Computed values

* Ag2CuSnSe4 (I-42m), (100) surface, 5.7 Å film: PBEsol DOS within ~0.2 eV of EF 0.571 states/eV per atom
* (001)-oriented Sn₆Ru₄Ce surface (I4̄2m, No. 121), 14.6 Å thick film: SevenNet-l3i5 (machine-learned potential) specific surface energy 1.0 J m-2
* AgPd₆Sb (P4/mmm, No. 123), neutral O in an interstitial position (Oᵢ), 32-atom simulation cell, with respect to the elemental phases: PBEsol E_form 0.7 eV
* WNb₅ (Cmmm, No. 65), neutral Nb monovacancy (V_Nb) (next to 8 Nb), W-rich limit, 24-atom supercell: HSE06 (remark: doubtful: it includes the strain energy of another functional's geometry) E_form 3.1 eV
* TlBeSbCl₆ (P3, No. 143), sheet, 2-layer: HSE12s calculated bandgap energy 3.6 eV
* Cd₂MgTe₃ (P3m1, No. 156), neutral Mg monovacancy (V_Mg) (site 1 of 2), simulation box of 36 atoms: MS1 calculated widest band gap in the vicinity of the Fermi level 1.177 eV, calculated E_LUMO − E_HOMO 0.000 eV
* (010)-oriented BiSn₂SbTe₅ surface (Cm, No. 8), 6.2 Å thick film: r2SCAN specific surface energy 0.1 J m-2
* CsAg3Se2 (C2/m): r2SCAN+rVV10 calculated bandgap energy 0.5 eV
* Ti2VAu (P4/mmm): PBEsol DOS within ~0.4 eV of EF 1.149 states/eV per atom
* CuGeO3 (P21/c), (010) surface, 10.1 Å film: HSE06 (remark: doubtful: two programs disagree under PBEsol) max. atomic spin moment ms 0.761 μ_B
* SnZn₂Sc₂ (C2/m, No. 12): r2SCAN average volume per atom 19 A^3/atom
* (100)-oriented NiPdFe₂ surface (I4/mmm, No. 139), 3.6 Å thick film: HSE06 work function φ 4.3 eV
* IrSrSi (P2₁3, No. 198), As on the Si site (As_Si), 1 of 8 replaced: optPBE-vdW (remark: doubtful: it includes the strain energy of another functional's geometry) substitution energy E_sub -0.3 eV
* (100)-oriented CoLaPO surface (P4/nmm, No. 129), 7.8 Å thick film: LDA total magnetic moment per atom 0.0 μ_B/atom
* Au₄SrAs₂ (P4₂/mnm, No. 136), neutral As monovacancy (V_As), simulation box of 28 atoms: GAM DOS within ~0.4 eV of EF 0.296 states/eV per atom
* NiTi₂ (Fd3̄m, No. 227): MACE-MPA-0 (machine-learned potential) formation enthalpy -0.3 eV atom⁻¹; vs experiment: formation enthalpy = -80.4 kJ/mol (298 K)